{"formula": "amorphous InGaZnO4", "case": "Zn atom (bonded to 4 O at 1.91 to 2.06 Å), defect-free, quenched sample 1", "xc": "LAK on r2SCAN geometries", "remark": "such values missed their lab check; a learned potential made the glass", "⁶⁷Zn quadrupolar coupling constant C_Q [MHz]": 23.6}
{"formula": "a-In–Ga–Zn–O with cation ratio In:Ga:Zn = 1:1:4", "case": "Zn atom (bonded to 5 O; to 4 O without the defect; 3.88 Å from the defect) at interstitial H (charge -1; as H on metal; nearest metals Zn at 1.6 Å, Zn at 1.9 Å, Zn at 2.6 Å, Zn at 2.8 Å and Zn at 2.9 Å)", "xc": "HSE06 on r2SCAN geometries", "remark": "such values missed their lab check; a learned potential made the glass; usually not the lowest form at this charge; includes a lasting rearrangement of the glass", "⁶⁷Zn quadrupolar coupling constant C_Q [MHz]": -13.8}